Task: estimate the rev-vdW-DF2//r2SCAN+rVV10 result for the etch step (*O)3Si(OH) + H2O(g) + H2O(g) → (*O)2Si(OH)2 + *OH + H2O(g) (H2O breaking the Si-O back bond, with a second H2O as the proton's relay) on low quartz SiO2(10-10) with 7.6 vicinal silanols per square nanometre (simulation cell of 1.31 nm²) (remark: not checked against measurements; a better way to the gas may need less).
Answer: energy required to desorb the volatile reaction product 0.77 eV